Computed values

[r2SCAN] RhCu4Al5 (C2/m): minimum distance from Cu to its nearest neighbors = 2.400 Å, longest Cu bond length in the first coordination shell = 2.822 Å
[r2SCAN] Au2CuSn4 (C2/m), +4.5% biaxial strain in the (010) plane (remark: doubtful): minimum distance from Cu to its nearest neighbors = 2.728 Å
[r2SCAN] Cu5Ge (C2/m, monoclinic): minimum distance from Cu to its nearest neighbors = 2.505 Å, longest Cu bond length in the first coordination shell = 2.616 Å
[HSE06] ordered BaLaCuSe1.5S1.5 (Pm, monoclinic): minimum distance from Cu to its nearest neighbors = 2.340 Å, longest Cu bond length in the first coordination shell = 2.871 Å
[r2SCAN] Ba2FeCu3Ga10 (Cm): minimum distance from Cu to its nearest neighbors = 2.349 Å, longest Cu bond length in the first coordination shell = 2.619 Å
[PBEsol] Cu2Fe (P2_1/m, monoclinic) (remark: not the ground state): minimum distance from Cu to its nearest neighbors = 2.495 Å, longest Cu bond length in the first coordination shell = 2.557 Å
[PBEsol] Al6Fe6Cu3Mn (C2, monoclinic): minimum distance from Cu to its nearest neighbors = 2.464 Å, longest Cu bond length in the first coordination shell = 2.959 Å